| compound | space group | system | functional | remark | result | experimental value |
|---|---|---|---|---|---|---|
| AgCu$_{4}$Sn | F-43m, no. 216 | point defect In$_{\mathrm{Sn}}$, 1 out of 4 | r²SCAN | - | substitution energy E$_{sub}$ -0.22 eV | - |
| Fr2RbGaF6 | Fm-3m | - | r²SCAN | - | theoretical largest E$_{g}$ near the Fermi energy 6.813 eV; theoretical occupied-unoccupied gap 6.813 eV | - |
| TiVC | I-4m2, no. 119 | - | r²SCAN | - | DOS near E$_{F}$ (about ±0.2 eV) 0.537 states/eV per atom | - |
| CdCuSi$_{2}$P$_{4}$ | I-4, no. 82 | - | r²SCAN | - | bulk modulus K 90 GPa | - |
| Sr$_{2}$HgGe | Fm-3m, no. 225 | (1 1 0) slab, 10.9 Å thick film | HSE | - | theoretical smallest valence-to-conduction band gap at the same k-point 0.460 eV | - |
| Au$_{3}$In$_{3}$Sn | R-3, no. 148 | (11-20) slab, 8.2 Å thick film | r²SCAN | - | mean nearest-neighbour distance 2.742 Å; film thickness (nucleus to nucleus) 6.516 Å; shortest interatomic distance d$_{min}$ 2.677 Å | - |
| RuIrCu2Al8 | P422 | Zn substituting for Cu (next to 8 Al and 2 Ru), 1 in 8 | SevenNet-0 (machine-learned potential) | - | substitution energy E$_{sub}$ 0.36 eV | - |
| ScIn$_{2}$Al$_{2}$N$_{5}$ | Cm, no. 8 | neutral point defect V$_{\mathrm{In}}$ (site 1 of 2), 30-atom cell, chemical potentials of the pure elements | optB88-vdW | doubtful: it includes the strain energy of another functional's geometry | defect formation energy 3.23 eV | - |
| ScCoCuSn | F-43m, no. 216 | point defect Au$_{\mathrm{Cu}}$, 1 out of 8 | HSE | - | DOS near E$_{F}$ (about ±0.4 eV) 0.493 states/eV per atom | - |
| TiMo$_{2}$Ga$_{2}$ | P4/mbm, no. 127 | - | DFT-LDA | - | DOS near E$_{F}$ (about ±0.2 eV) 0.416 states/eV per atom | - |
| K$_{2}$NiCl$_{5}$ | I4mm, no. 107 | - | r2SCAN50 | - | largest local magnetic moment (spin contribution) 1.540 μ_B | - |
| ordered Mn$_{2}$Ga$_{0.5}$Al$_{0.5}$ | Cmmm, no. 65 | - | GGA-PBEsol | without LO-TO splitting | highest-frequency Γ mode without LO–TO splitting 372 cm^-1 | - |
| Ag$_{8}$InGa$_{2}$ | Cm, no. 8 | - | optB88-vdW | doubtful: it includes the strain energy of another functional's geometry | energy relative to the composition-weighted average of Ag$_{8}$In$_{3}$ and Ag$_{8}$Ga$_{3}$ in their C2/m forms 2.806 meV per atom | - |
| Sn$_{2}$Ge$_{2}$BSi$_{7}$ | Cm, no. 8 | far configuration | DFT-LDA | - | theoretical occupied-unoccupied gap 0.000 eV | - |
| Sr$_{2}$La$_{4}$Sn$_{3}$O$_{2}$ | I4/mmm, no. 139 | (1 0 1) slab, 14.5 Å thick film | HISS+SOC | doubtful: it includes the strain energy of another functional's geometry | specific surface energy 0.76 J/m² | - |
| In$_{6}$AlAs$_{6}$Sb | R3m, no. 160 | - | GGA-PBEsol | - | E$_{f}$ -0.18 eV atom⁻¹ | - |
| KS (dipotassium disulfide) | P-62m, no. 189 | point defect P$_{\mathrm{S}}$ (site 1 of 2), 1 out of 18 | DFT-LDA | doubtful: it includes the strain energy of another functional's geometry | substitution energy E$_{sub}$ 2.12 eV | - |
| wolframite-type nickel molybdate | P2/c, no. 13 | point defect Ga$_{\mathrm{Ni}}$, 1 out of 4 | r²SCAN | not the ground state | substitution energy E$_{sub}$ -1.24 eV | - |
| AcScTeO$_{6}$ | P312, no. 149 | (11-20) slab, 5.4 Å thick film | r²SCAN | - | VBM depth below vacuum 6.83 eV | - |
| LaPdAuIn | R3m, no. 160 | (11-20) slab, 4.7 Å thick film | GGA-PBEsol | - | specific surface energy 0.95 J/m² | - |
| ZrCu4Zn | F-43m | neutral Zn vacancy, 24-atom cell, from the pure elements | r2SCAN-L | doubtful: it includes the strain energy of another functional's geometry | defect formation energy 1.76 eV | - |
| AgAlSe$_{2}$ (silver aluminum selenide) | P4$_{2}$/m, no. 84 | (1 0 1) slab, 12.9 Å thick film | r²SCAN | - | specific surface energy 0.37 J/m² | - |
| Co2NiCu2 | R-3m | (10-11) surface, 8.5 Å film | r²SCAN | - | magnetic moment per atom 0.89 Bohr magnetons per atom | - |
| IrPS$_{3}$Se | C2/m, no. 12 | - | MACE-MPA-0+D3(BJ) (machine-learned potential) | without LO-TO splitting | highest-frequency Γ mode without LO–TO splitting 491 cm^-1 | - |
| orthorhombic perovskite strontium zirconate | Pnma, no. 62 | point defect C$_{\mathrm{O}}$ (site 1 of 2), 1 out of 24 | GAM | - | net spin magnetization integrated over the cell 2.001 μ_B; largest local magnetic moment (spin contribution) 0.785 μ_B | - |
| MgAc$_{2}$O$_{4}$ | I4/mmm, no. 139 | - | r2SCAN+D4 | - | electron band mass 0.49 m_e | - |
| KFeS3 | R-3m | - | GGA-PBEsol | - | E$_{f}$ -0.60 eV atom⁻¹ | - |
| LiSnAs | R-3m, no. 166 | (10-11) slab, 14.4 Å thick film | HSE | doubtful: it includes the strain energy of another functional's geometry | specific surface energy 0.30 J/m² | - |
| TiNiAl$_{2}$ | P4/mmm, no. 123 | (1 1 0) slab, 10.0 Å thick film | GGA-PBEsol | - | workfunction 4.45 eV | - |
| HgSnBi$_{2}$ | Fm-3m, no. 225 | - | PET-OMAD-S (machine-learned potential) | - | C11 43.79 GPa; C12 61.56 GPa; C44 9.97 GPa | - |
| Cu$_{2}$HgSnS$_{4}$ | Pmn2$_{1}$, no. 31 | - | r²SCAN | - | length of lattice vector a 7.854 Å; length of lattice vector b 6.737 Å; lattice constant c 6.450 Å; mass density 5.592 g/cm³; mean nearest-neighbour distance 2.352 Å; shortest interatomic distance d$_{min}$ 2.299 Å | Cu2HgSnS4 (tetragonal, I-42m): density 5.56 g/cm³ (experimental density) |
| Ti$_{3}$Zn$_{3}$N | Fd-3m, no. 227 | point defect S$_{\mathrm{N}}$, 1 out of 4 | SevenNet-l3i5 (machine-learned potential) | - | substitution energy E$_{sub}$ 0.99 eV | - |